Ba3InN [P-1, No. 2] / r2SCAN+rVV10 / plasma frequency 0.79 eV / rms Fermi velocity 1.67 ×10⁵ m/s / resistivity times mean free path 144 ×10⁻¹⁶ Ω m² / lowest plasma frequency 0.47 eV / highest plasma frequency 1.15 eV / resistivity times mean free path along best axis 72.2 ×10⁻¹⁶ Ω m²
SrRuB [P4/nmm, No. 129] / r2SCAN+rVV10 / plasma frequency 2.78 eV / rms Fermi velocity 3.50 ×10⁵ m/s / resistivity times mean free path 23.3 ×10⁻¹⁶ Ω m² / lowest plasma frequency 0.93 eV / highest plasma frequency 3.34 eV / resistivity times mean free path along best axis 16.3 ×10⁻¹⁶ Ω m²
YbMgNi4 [F-43m, No. 216] / DFT (r2SCAN) / plasma frequency 3.16 eV / rms Fermi velocity 1.94 ×10⁵ m/s / resistivity times mean free path 13.9 ×10⁻¹⁶ Ω m² / spin polarisation of current 29 %
BaYAu [P4/nmm, No. 129] / DFT (r2SCAN) / plasma frequency 2.17 eV / rms Fermi velocity 2.43 ×10⁵ m/s / resistivity times mean free path 27.1 ×10⁻¹⁶ Ω m² / lowest plasma frequency 1.45 eV / highest plasma frequency 2.46 eV / resistivity times mean free path along best axis 21.5 ×10⁻¹⁶ Ω m²
Sc4MnZn [P-1, No. 2] / DFT (r2SCAN) / plasma frequency 1.39 eV / rms Fermi velocity 1.29 ×10⁵ m/s / resistivity times mean free path 35.9 ×10⁻¹⁶ Ω m² / lowest plasma frequency 1.13 eV / highest plasma frequency 1.64 eV / resistivity times mean free path along best axis 27.1 ×10⁻¹⁶ Ω m²
BaZn [P63/mmc, No. 194] / r2SCAN+rVV10 / plasma frequency 2.46 eV / rms Fermi velocity 4.62 ×10⁵ m/s / resistivity times mean free path 40.8 ×10⁻¹⁶ Ω m² / lowest plasma frequency 2.39 eV / highest plasma frequency 2.49 eV / resistivity times mean free path along best axis 40.4 ×10⁻¹⁶ Ω m²
Nb2Mn3Ru [C2, No. 5] / DFT (r2SCAN) / plasma frequency 1.97 eV / rms Fermi velocity 1.47 ×10⁵ m/s / resistivity times mean free path 20.4 ×10⁻¹⁶ Ω m² / lowest plasma frequency 1.66 eV / highest plasma frequency 2.13 eV / resistivity times mean free path along best axis 17.7 ×10⁻¹⁶ Ω m²
Zr4CS [C2/m, No. 12] / DFT (r2SCAN) / plasma frequency 2.17 eV / rms Fermi velocity 2.99 ×10⁵ m/s / resistivity times mean free path 33.4 ×10⁻¹⁶ Ω m² / lowest plasma frequency 1.88 eV / highest plasma frequency 2.52 eV / resistivity times mean free path along best axis 25.1 ×10⁻¹⁶ Ω m²
Ca3Ni6Ge2 [Im-3m] / DFT (r2SCAN) / plasma frequency 2.39 eV / rms Fermi velocity 2.55 ×10⁵ m/s / resistivity times mean free path 24.0 ×10⁻¹⁶ Ω m²
Ba2As [Fm-3m, No. 225] / r2SCAN+rVV10 / plasma frequency 1.04 eV / rms Fermi velocity 2.24 ×10⁵ m/s / resistivity times mean free path 115 ×10⁻¹⁶ Ω m²
Ba2RhZn [P63/mmc, No. 194] / r2SCAN+rVV10 / plasma frequency 1.70 eV / rms Fermi velocity 2.68 ×10⁵ m/s / resistivity times mean free path 49.8 ×10⁻¹⁶ Ω m² / lowest plasma frequency 0.77 eV / highest plasma frequency 2.01 eV / resistivity times mean free path along best axis 36.3 ×10⁻¹⁶ Ω m²
Ba2NiZn2 [R-3m, No. 166] / DFT (r2SCAN) / plasma frequency 3.23 eV / rms Fermi velocity 4.09 ×10⁵ m/s / resistivity times mean free path 22.6 ×10⁻¹⁶ Ω m² / lowest plasma frequency 1.30 eV / highest plasma frequency 3.85 eV / resistivity times mean free path along best axis 16.1 ×10⁻¹⁶ Ω m²
La4CoC [P2/m, No. 10] / r2SCAN+rVV10 / plasma frequency 1.64 eV / rms Fermi velocity 2.52 ×10⁵ m/s / resistivity times mean free path 49.6 ×10⁻¹⁶ Ω m² / lowest plasma frequency 1.20 eV / highest plasma frequency 2.17 eV / resistivity times mean free path along best axis 30.0 ×10⁻¹⁶ Ω m²
Sr3Mg2 [R-3c, No. 167] / DFT (r2SCAN) / plasma frequency 2.72 eV / rms Fermi velocity 3.83 ×10⁵ m/s / resistivity times mean free path 29.5 ×10⁻¹⁶ Ω m² / lowest plasma frequency 2.22 eV / highest plasma frequency 3.52 eV / resistivity times mean free path along best axis 20.0 ×10⁻¹⁶ Ω m²
Ba6AuP2I3 [C2/m, No. 12] / r2SCAN+rVV10 / plasma frequency 0.21 eV / rms Fermi velocity 1.24 ×10⁵ m/s / lowest plasma frequency 0.21 eV / highest plasma frequency 0.22 eV
Ba3SiO [C2/m, No. 12] / r2SCAN+rVV10 / plasma frequency 0.65 eV / rms Fermi velocity 1.73 ×10⁵ m/s / resistivity times mean free path 211 ×10⁻¹⁶ Ω m² / lowest plasma frequency 0.49 eV / highest plasma frequency 0.78 eV / resistivity times mean free path along best axis 153 ×10⁻¹⁶ Ω m²
ordered LaSn0.25Si0.75 [Cm, No. 8] / DFT (r2SCAN) / plasma frequency 2.13 eV / rms Fermi velocity 2.81 ×10⁵ m/s / resistivity times mean free path 32.5 ×10⁻¹⁶ Ω m² / lowest plasma frequency 2.00 eV / highest plasma frequency 2.31 eV / resistivity times mean free path along best axis 28.6 ×10⁻¹⁶ Ω m²
Y3Al2 [P42/mnm, No. 136] / DFT (r2SCAN) / plasma frequency 1.10 eV / rms Fermi velocity 1.38 ×10⁵ m/s / resistivity times mean free path 59.9 ×10⁻¹⁶ Ω m² / lowest plasma frequency 1.06 eV / highest plasma frequency 1.12 eV / resistivity times mean free path along best axis 56.8 ×10⁻¹⁶ Ω m²
BaRuB [P4/nmm] / r2SCAN+rVV10 / plasma frequency 2.55 eV / rms Fermi velocity 3.42 ×10⁵ m/s / resistivity times mean free path 26.8 ×10⁻¹⁶ Ω m² / lowest plasma frequency 0.18 eV / highest plasma frequency 3.12 eV / resistivity times mean free path along best axis 17.9 ×10⁻¹⁶ Ω m²
La4ZnN2 [Cmcm, No. 63] / DFT (r2SCAN) / plasma frequency 1.64 eV / rms Fermi velocity 1.95 ×10⁵ m/s / resistivity times mean free path 38.2 ×10⁻¹⁶ Ω m² / lowest plasma frequency 1.11 eV / highest plasma frequency 1.87 eV / resistivity times mean free path along best axis 30.1 ×10⁻¹⁶ Ω m²
La2Y2Ge2N [I4/mmm, No. 139] / DFT (r2SCAN) / plasma frequency 2.04 eV / rms Fermi velocity 3.51 ×10⁵ m/s / resistivity times mean free path 42.2 ×10⁻¹⁶ Ω m² / lowest plasma frequency 0.60 eV / highest plasma frequency 2.46 eV / resistivity times mean free path along best axis 29.0 ×10⁻¹⁶ Ω m²
V3Co2Pt2 [Cmmm] / DFT (r2SCAN) / plasma frequency 3.53 eV / rms Fermi velocity 2.90 ×10⁵ m/s / resistivity times mean free path 12.6 ×10⁻¹⁶ Ω m² / lowest plasma frequency 2.22 eV / highest plasma frequency 4.83 eV / resistivity times mean free path along best axis 7.08 ×10⁻¹⁶ Ω m²
Ba6AgBi2I3 [C2/m, No. 12] / r2SCAN+rVV10 / plasma frequency 1.07 eV / rms Fermi velocity 2.35 ×10⁵ m/s / resistivity times mean free path 106 ×10⁻¹⁶ Ω m² / lowest plasma frequency 0.72 eV / highest plasma frequency 1.48 eV / resistivity times mean free path along best axis 57.2 ×10⁻¹⁶ Ω m²
Ti4VZn5 [Pmmm, No. 47] / DFT (r2SCAN) / plasma frequency 3.10 eV / rms Fermi velocity 3.24 ×10⁵ m/s / resistivity times mean free path 18.8 ×10⁻¹⁶ Ω m² / lowest plasma frequency 2.91 eV / highest plasma frequency 3.44 eV / resistivity times mean free path along best axis 16.3 ×10⁻¹⁶ Ω m²